With r²SCAN+rVV10, we obtain for the band of the antisymmetric C-H stretch of CH3 bonded to Si (5 modes per cell) at the reacting site after the step SiMe3Cl → SiMe3* + Cl* on bare α-Al2O3(0001) (1.4 nm² cell) (remark: not checked against measurements; other bonds also changed, which the equation doesn't show; the product may have lower forms) an infrared band strength per cell for out-of-plane polarisation of 11 km/mol.

Calculations on the aqueous cleavage of the Si-Cl bond of Si(SiH3)3-Cl (a cluster model of silicon after a halogen's etch) by HF2⁻ (no further explicit waters, etchant at 1 mol/L, associative path) with ωB97M-V/SMD//B3LYP-D4 (remark: this method missed its lab check; with so few waters the separated reactants lie too high, so the etchant seems too reactive) yield an electronic energy change on forming the reactant complex from the isolated reactants of -12.5 kJ mol⁻¹, an adduct-intermediate electronic energy measured from the reactants at infinite separation of -70.5 kJ mol⁻¹ and an electronic energy of the product complex relative to the isolated reactants of -81.5 kJ mol⁻¹.

Calculations on HI(ads) → H(ads) + I(ads) on Al/Co-terminated CoAl(110) with a preadsorbed I coverage of 3.3 nm⁻² (0.91 nm² cell) with harmonic transition-state theory on RPBE//rev-vdW-DF2 (remark: the saddle is mainly another motion than the bond's breaking) yield a log10 k<sub>f</sub>(200 °C) in s⁻¹ of 12.3, a log10 k<sub>f</sub>(300 °C) in s⁻¹ of 12.3, a log10 k<sub>f</sub>(400 °C) in s⁻¹ of 12.3 and a log10 of the reverse rate coefficient in s⁻¹ per surface site at 300 °C, for unit coverages of the reacting species of -8.1.

With ωB97M-V//r²SCAN+rVV10, we obtain for the ligand transfer F* + AlCl(CH3)2 → CH3* + AlFCl(CH3), which hands CH3 to a top Al atom (originally bonded to 6 F; already with 2 CH3 in place of as many F) on sixfold-coordinated site on the α-AlF<sub>3</sub> (01-12) surface (1.92 nm² cell) (remark: not checked against measurements; other bonds change too) a reaction energy from the separated reactants to the separated products of 0.63 eV, an energy of the adsorbed product state with respect to the separated reactants of -1.67 eV and a desorption energy of the product molecule of 2.30 eV.

With r2SCAN, we obtain for a Zn atom (bonded to 4 O and 1 H; to 4 O without the defect; 1.76 Å from the defect) at interstitial H (charge -1; as H on metal; nearest metals Zn at 1.6 Å, Zn at 1.8 Å, Zn at 3.1 Å, Zn at 3.2 Å and Ga at 3.3 Å) in amorphous Ga-Zn oxide (Ga:Zn = 1:5) (remark: such values missed their lab check; a learned potential made the glass; usually not the lowest form at this charge) a ⁶⁷Zn quadrupole coupling constant (C_Q) of 19.4 MHz and an EFG tensor asymmetry of 0.40.

With PBEsol ΔSCF on r²SCAN+rVV10 geometries, we obtain for an N atom (bonded to 3 H, and to Si of the surface) of intact adsorbed NH3 on bare β-Si<sub>3</sub>N<sub>4</sub> (10-10) surface (coverage 0.76 per nm²) (remark: not checked against measurements) a nitrogen 1s core-electron binding energy shift (ΔCEBE) from N bonded to 3 H in gaseous NH<sub>3</sub> of 3.38 eV.

With HSE06, we obtain for a substitutional Li impurity in diamond (C) (charge 0, spin 3/2, about C3v symmetry, nucleus: C with 3 C at 1.48 Å and 1 Li at 1.74 Å, with the most spin) a principal ¹³C hyperfine coupling constant of smallest magnitude of 7.83 MHz, an intermediate-magnitude principal value of the ¹³C hyperfine tensor of 7.83 MHz, a largest-magnitude principal value of the ¹³C hyperfine tensor of 74.4 MHz and a part of the ¹³C hyperfine constant a<sub>iso</sub> due to core-electron spin polarization of -26.0 MHz.

Calculations on a Si atom (bonded to 4 O at 1.60 to 1.64 Å; 5.9 Å into the amorphous SiO2 from the interface) in a stack of amorphous SiO<sub>2</sub> on a rutile SnO<sub>2</sub>(101) substrate with PBEsol ΔSCF on HSE06 geometries (remark: atoms' shifts narrowly missed their lab check; one small model of the interface; the frozen core made Si's shifts 12% too large in test molecules) yield a Si 2p CLS vs. mean BE inside a-SiO<sub>2</sub> of 0.02 eV, a Si 2p XPS shift (initial-state part, referenced to the average peak position inside the amorphous SiO<sub>2</sub> film) of 0.02 eV and a total minus initial-state Si 2p core-level shift (both relative to the mean line inside the amorphous SiO<sub>2</sub>) of 0.00 eV.

Calculations on a Cl atom (bonded to Si, and to W of the surface) of intact adsorbed SiH2Cl2 on clean W(110) (coverage 0.88 per nm²) with r²SCAN+rVV10 (remark: at best metastable, as a reacted form is lower) yield a Cl–Si bond length of 2.24 Å, a Cl–W bond length to the surface of 2.61 Å and a height h above the top non-H atom of the adsorbate-free slab of 2.7 Å.

Calculations on the recoil ejection of MgF4 from the surface of initially bare MgO(100), then modified (O replaced by 2 F: 8.5 per nm²) (kick along the outward normal to the group MgF4 as a whole with ligands that it shared with its neighbours, which has 1 Mg-O and 6 F-Mg bonds to the surface and whose Mg is outermost, 1.41 nm² cell at 0 K, one trajectory after a recoil of 11.25 eV, the departing fragment being the kicked atoms with any ligands that hung on them, less any that have broken away) with r²SCAN molecular dynamics yield a sum of the atomic-sphere magnetic moments of the departing fragment at 12.87 fs of 0.00 μ_B, a sum of the atomic-sphere magnetic moments of the departing fragment at 25.16 fs of 0.00 μ_B, a sum of the atomic-sphere magnetic moments of the departing fragment at 42.96 fs of 0.00 μ_B, a sum of the atomic-sphere magnetic moments of the departing fragment at 65.77 fs of 0.00 μ_B, a sum of the atomic-sphere magnetic moments of the departing fragment at 95.77 fs of 0.00 μ_B and a sum of the atomic-sphere magnetic moments of the departing fragment at 146.77 fs of 0.00 μ_B.

Calculations on the band of the Si-O stretch of O bonded to Si and Y (the higher in wavenumber of 2 such; one mode per cell) at the reacting site after the step Y-O-H* + HfCl4 → Y-O-HfCl3* + HCl (earlier: YCp3 binds at O-H and loses Cp as CpH, then H2O replaces the grafted group's Cp with OH, releasing CpH (twice)) on Q³ α-cristobalite SiO<sub>2</sub>(101) surface (4.9 SiOH nm⁻²) (1.6 nm² cell) with r²SCAN+rVV10 (remark: one OH had gained or lost an atom beforehand, which the equation doesn't show; the product may have lower forms) yield an avg. bond length (stretching bonds) of 1.584 Å, a Cartesian harmonic force constant k coupling the two atoms along their bond of 32.2 eV/Å² and a weight of the assigned motion in the band of 79 %.

Calculations on an Ag atom occupying a Zn lattice site in wurtzite OZn (charge -1, no free-carrier scattering, averaged over directions) with HSE06 (partly with r²SCAN force constants) + T-matrix and Boltzmann transport (remark: the same calculation in r2SCAN missed its lab check on dopants that give free carriers; the defect's scattering is probably a little low) yield a phononic thermal conductivity at 300 K with 1 × 10¹⁷ defects per cubic centimeter of 54.0 W/m-K, a lattice thermal conductivity at 300 K for a defect concentration of 1 × 10¹⁸ cm⁻³ of 52.7 W/m-K, a lattice thermal conductivity κ<sub>l</sub> (300 K, 1e19 defects/cm³) of 46.8 W/m-K, a k<sub>ph</sub> (300 K, defect conc. 1e20 cm⁻³) of 30.5 W/m-K and a k<sub>L</sub> (300 K, defect conc. 1e21 cm⁻³) of 11.8 W/m-K.

Calculations on Ru on Al's site in wurtzite AlN (P63mc) (charge -1, spin 1, about C3v symmetry, nucleus: N with 3 Al at 1.86 Å and 1 Ru at 2.13 Å, 2.13 Å from the atom with the most spin) with HSE06 (remark: the ground state is unsure) yield a ¹⁴N isotropic hyperfine coupling constant of -1.66 MHz, a nitrogen-14 anisotropic hyperfine parameter (A∥ − a)/2 of -0.70 MHz, a C<sub>Q</sub>(¹⁴N) of 1.73 MHz, an asymmetry parameter of the electric-field-gradient (EFG) tensor of 0.00, a site spin magnetisation (Voronoi-cell integration) of 0.009 electrons and a s-projected spin magnetization within the atom's PAW sphere of -0.001 electrons.

Calculations on Au hopping along the Cu/TiN coincidence interface (Cu(111) ∥ TiN(111), Ti-terminated) (matched at 4:3 surface cells, rotated by 30°, TiN strained by -2.4% and -2.4%) with r2SCAN (remark: this method missed its lab check; an idealized interface) yield an E<sub>a</sub> along [-101], with any defect formation energy included of 1.47 eV and an E<sub>a</sub> along [1-21], with any defect formation energy included of 1.47 eV.

With BEEF-vdW on rev-vdW-DF2 geometries, we obtain for an ordered monolayer of the phosphonic acid C6H7O3P (R-PO(OH)2 → RPO3H* + H*, R = phenyl, H* on a surface anion) on bare hexagonal La2O3(0001) (2.99 molecules per nm², 2 per cell) (remark: this kind of calculation missed its lab check; such changes were mostly too negative; protons moved, so the layer isn't quite the equation's product; includes a rearrangement of the surface) a work function change upon coating (vacuum level shift, no band bending) of -0.50 eV.

Calculations on the Σ3 (111)[1-10] STGB in fcc Au (pulled along its normal at 0 K with the lateral lattice held, 12-site bicrystal 2.9 Å across at its narrowest with boundaries 14 Å apart, 450 eV cutoff, strain counted from the clean bicrystal's length, tension positive) with PBEsol yield an axial stress at an applied strain of 13.5% of 12.4 GPa and an axial stress at an applied strain of 15% of 13.2 GPa.

With harmonic transition-state theory on rev-vdW-DF2, we obtain for acac* + N<sub>2</sub>H<sub>4</sub>* → Hacac* + NH<sub>2</sub>NH* on Pt(111) (Hacac: acetylacetone (enol), acac: acetylacetonate) (remark: this method missed its lab check on barriers; a lower minimum lies just before the saddle) a log10 of the forward rate coefficient in s⁻¹ per surface site at 200 °C, for unit coverages of the reactants of 11.5, a log10 of the forward rate coefficient in s⁻¹ per surface site at 300 °C, for unit coverages of the reactants of 11.5 and a log10 of the forward rate coefficient in s⁻¹ per surface site at 400 °C, for unit coverages of the reactants of 11.5.

Calculations on the ligand transfer F* + SOCl2 → Cl* + SOFCl, which hands Cl to a top Hf atom (originally bonded to 6 F) on non-crystalline HfF<sub>4</sub> (1.39 nm² cell) with r²SCAN+rVV10 (remark: one site of one small amorphous model) yield a r(Cl-Hf) at the TS, bond formed of 2.47 Å, a r(S-F) at the TS, bond formed of 2.40 Å, a S-Cl separation at the saddle point (bond broken in the reaction) of 2.89 Å, a F-Hf separation at the saddle point (bond broken in the reaction) of 1.98 Å and a lower limit of the imaginary vibrational frequency at the transition state of 45 1/cm.

Calculations on As substituting for Ga near the interface between Al<sub>2</sub>O<sub>3</sub> and As-terminated In<sub>0.5</sub>Ga<sub>0.5</sub>As(001) (5.4 Å into the In0.5Ga0.5As from interface 2, the lower As-terminated (001) face of In0.5Ga0.5As against Al2O3, at a site bonded to 4 As) with HSE06 (remark: one site in one model) yield a total spin magnetization in charge state +1 of 1 μ_B, a nearest-neighbor distance of the As atom, to As, charge state +1 of 2.531 Å, an intrinsic atomic orbital charge, As atom, q = +1 of 0.24 e and a largest atomic Hirshfeld spin population, on As, charge state +1 of 0.23 μ_B.

Calculations on single-layer ZrS<sub>2</sub> stacked on polar single-layer Al<sub>2</sub>Se<sub>3</sub> with the α-In<sub>2</sub>Se<sub>3</sub> structure (1×1 on 1×1 cells, the polar layer strained to fit, the polar layer's dipole towards ZrS2, which lies on its fourfold side) with r²SCAN+rVV10 (remark: not checked against measurements; rough, as the gap is nearly or fully closed) yield an interlayer BE of 17.15 meV Å⁻², a van der Waals gap (distance between facing atomic planes) of 3.150 Å, a change in electrostatic potential from the vacuum below to the vacuum above of 1.359 V and a sheet density of electrons donated to ZrS<sub>2</sub> by the polar layer of 15.45 ×10¹² cm⁻².

With RPBE ΔSCF on r²SCAN+rVV10 geometries, we obtain for a C atom (bonded to 3 H and Al) of intact adsorbed AlMeCl2 on O-precovered Ru(0001) (0.25 ML, hcp sites, 2×2) (coverage 0.99 per nm²) (remark: its lab check passed, but had no case like this; the hole is probably overscreened in this small cell) a C 1s BE (vs. E<sub>F</sub>, one-point calibration to experiment) of 283.85 eV.

Calculations on the reaction AlH3(N(CH3)3)* → AlH2(N(CH3)3)* + H* on Al-terminated D023-ZrAl3(110) with r²SCAN+rVV10//rev-vdW-DF2 (remark: the same calculation in rev-vdW-DF2 missed its lab check; only an estimate, as no saddle converged) yield a barrier height from the adsorbed reactant to the transition state of 0.08 eV and an apparent activation energy relative to the gas-phase reactant of -1.85 eV.

Calculations on N trapped at a vacancy of Ir in IrO2 (P42/mnm) (N next to 1 O, host O displaced off the lattice sites, including the vacancy's formation, N taken from N2 gas, removed Ir referred to the pure element) with RPBE on rescaled r²SCAN geometries (remark: not checked against measurements) yield a solution energy E<sub>sol</sub> excluding zero-point energy of 3.89 eV and a ΔE<sub>sol</sub> (with r2SCAN ZPE correction) of 3.97 eV.

Calculations on F diffusion along the coherent interface of W(001) with TiN(001) (matched at 1:1 surface cells, rotated by 0°, TiN strained by 5.9% and 5.9%) with RPBE (remark: the same calculation in r2SCAN missed its lab check; an idealized interface; metastable, as the host can rebuild around the defect) yield a F_i migration barrier, [010] direction of 0.69 eV and a F_i migration barrier, [-100] direction of 0.69 eV.